Computed values

monoclinic LiCdGa2 in P2/m, neutral Li vacancy defect (site 2 of 2), 24-atom simulation cell by DFT (PBEsol) => average outward displacement of the defect's nearest neighbors -0.064 Å, greatest distance moved by any host atom 0.316 Å
GaInP2 in Pm by DFT (PBE) => computed bandgap 0.90 eV [experiment: GaInP2 (phase not stated): band gap 1.83 eV (p-type layer in tandem cell)]